formula  symmetry  system  functional  result  measured
Ti5Al2C3  R-3m  +2% biaxial strain in the (0001) plane  DFT (PBEsol)  near-Fermi-level density of states (DOS, window half-width ≈ 0.2 eV) 0.301 states/eV per atom  -
K  Im-3m  -  DFT (PBEsol)  near-Fermi-level density of states (DOS, window half-width ≈ 0.2 eV) 0.726 states/eV per atom; average Fermi velocity 8.463 10⁵ m/s; isotropic shear modulus μ (Hill approximation) 1.36 GPa; Young's modulus (Voigt–Reuss–Hill average) 3.65 GPa; C11 4.30 GPa; C12 3.51 GPa  shear modulus = 1.3 GPa (bcc), Young's modulus = 3.53 GPa (bcc), C11 = 3.7 GPa (300 K), C12 = 3.15 GPa (bcc, single crystal, 295 K, adiabatic)
tetragonal TiPtSi₂  P4/mmm  -  DFT (PBE)  near-Fermi-level density of states (DOS, window half-width ≈ 0.2 eV) 0.595 states/eV per atom; average Fermi velocity 4.300 10⁵ m/s  -
monoclinic TiTa₇  P2/m  -  r2SCAN meta-GGA  near-Fermi-level density of states (DOS, window half-width ≈ 0.2 eV) 1.387 states/eV per atom  -